DFT results

Compound & Symmetry & Functional & Calculated band gap [eV] \\
\hline
SrCd2As2 & P-3m1 & HSE & 0.87 \\